First-principles data

At the r²SCAN level, CaGa2Se2S2 (space group Cccm) (T = 300 K) shows a median heat-carrier speed in the most thermally conductive direction of 1.9 km/s and a τ_median of heat carriers along the axis of largest κ of 2.6 ps.